* tetragonal SiO₂ in P4₁2₁2, #92, P = 6 GPa: non-SCC DFTB (tight binding) enthalpy relative to the I4/mmm structure -198.6 meV/atom
* V2O5 in P2/m, at 5 GPa: GGA-PBE enthalpy relative to the I4/mmm structure -172.1 meV/atom